Calculated properties

Crystal; Space group; System; Method; Remark; Result
MoN4Sc3; P2/c, No. 13; -; r²SCAN; -; shortest distance between two atoms 2.146 Å
InGa3Sb4; R3m; neutral Sb vacancy (site 5 of 8), 48-atom cell, from the pure elements; r²SCAN; doubtful; formation energy 2.10 eV
F6NaNiRb2(1 1 0) surface; Fm-3m, No. 225; 11.8 Å film; r2SCAN+rVV10; -; ionization energy 6.19 eV
Zr2Si; I4/mcm; Na substituting for Si, 25% Na; r²SCAN; -; density of states within about 0.4 eV of the Fermi level 0.655 states/eV per atom
Ge2Ni2Pd; Pm, No. 6; -; PBEsol; -; formation energy -0.38 eV/atom
Co3FeGe(0 1 0) surface; Cmcm, No. 63; 14.1 Å film; r²SCAN; -; net magnetic moment 1.44 μB/atom
C4Hf5N(1 1 0) surface; I4/m, No. 87; 10.3 Å film; r2SCAN+SOC; -; density of states within about 0.2 eV of the Fermi level 0.144 states/eV per atom
Ba2Cr2O8Sr; R3m, No. 160; neutral vacant Ba site (6-fold site), 26-atom cell, from the pure elements; r2SCAN+rVV10; -; formation energy 6.26 eV
HgPb2Sr4; R-3m, No. 166; -; r2SCAN+rVV10; doubtful: the gap is so narrow that the bands may be inverted; hole mass (harmonic mean over directions) 0.172 m_e
Ba2LaRh(1 0 1) surface; P4/nmm, No. 129; 4.0 Å film; r²SCAN; -; work function 2.30 eV
Ru2NiCu; P4/mmm; neutral Cu-on-Ru antisite, 36-atom cell, from the pure elements; MACE-MPA-0 (machine-learned potential); -; formation energy -0.47 eV
Co2YZr; P4/mmm, No. 123; -; PET-OMat-S (machine-learned potential); -; bulk modulus 105 GPa
La2PtPdP2; P-6m2; S substituting for P (next to 3 Pd), 1 in 8; r2SCAN+SOC; doubtful: it includes the strain energy of another functional's geometry; substitution energy -0.33 eV
CdZr(1 1 0) surface; P4/nmm, No. 129; 4.3 Å film; r2SCAN+rVV10; -; density of states within about 0.2 eV of the Fermi level 1.084 states/eV per atom
Al2LaY(1 1 0) surface; P4/mmm, No. 123; 5.2 Å film; vdW-DF3-opt1; -; work function 3.12 eV
BaRhPtIn2; P4/nmm; (100) surface, 7.0 Å film; r²SCAN; -; surface energy 0.89 J/m2
pucherite (BiO4V); -; (0 1 0) slab, 11.9 Å film; r2SCAN+rVV10; -; electron affinity 4.84 eV
Mg2Ni3Si; R-3m, No. 166; neutral N at an interstitial site, 24-atom cell; AM05; -; density of states within about 0.4 eV of the Fermi level 0.465 states/eV per atom
AlHg2KS4; I222, No. 23; neutral Hg-on-Al antisite, 32-atom cell; r²SCAN; -; "net spin moment of the cell 1 μB; largest spin moment on one atom 0.144 μB"
Sr5As3H; P63/mcm; S substituting for As, 1 in 12; r²SCAN; -; substitution energy -0.23 eV
Au3Ag2In2; C2/m; (001) surface, 13.2 Å film; r²SCAN; doubtful: it includes the strain energy of another functional's geometry; surface energy 0.77 J/m2
TiRh2Ni; P4/mmm; neutral Ni vacancy, 32-atom cell; PBEsol; -; density of states within about 0.4 eV of the Fermi level 0.949 states/eV per atom
Al2Br4I2Sn; P1, No. 1; -; r2SCAN+D3(BJ); -; volume 35.7 Å³/atom
AsCl5Fr2; I4mm, No. 107; neutral vacant Fr site, 32-atom cell, from the pure elements; r²SCAN; -; formation energy 5.12 eV